| compound | case | functional | average bond length of Hf in the domain interior [Å] | average bond length of Zr in the domain interior [Å] | average bond length of Hf at the domain wall [Å] | average bond length of Zr at the domain wall [Å] | mean zirconium bond length at the transition state of the moving domain wall [Å] | mean hafnium bond length at the transition state of the moving domain wall [Å] |
|---|---|---|---|---|---|---|---|---|
| (011)-oriented head-to-tail 90° domain wall in the Pca21 phase of Hf0.5Zr0.5O2 | a twin that exchanges b and c, by the operation (a,c,b), cations ordered in planes that alternate along a | r²SCAN+rVV10 | 2.144 | 2.159 | 2.150 | 2.161 | 2.177 | 2.132 |